First-principles data

KRuO4 [I41/a], (001) surface, 12.6 Å film by HSE06 -> ionization energy 6.5 eV
(100) Ba2Cd2Cu2S5 surface [C2/m], 13.2 Å film by PBEsol -> ionization energy 3.8 eV
(010) BaO2Zn surface [Pna21], 3.7 Å film by HSE12 -> ionization energy 4.7 eV
(100) ordered Ga0.6Al0.4Sb surface [C2], 14.5 Å film by SOGGA -> ionization energy 4.7 eV